compound, symmetry, functional, shear modulus G [GPa], Young's modulus (Y) [GPa]
LaNiTeO6, "C2, No. 5", r2SCAN meta-GGA, 56, 148
FeCoSb4, P2/m, r2SCAN meta-GGA, 70, 167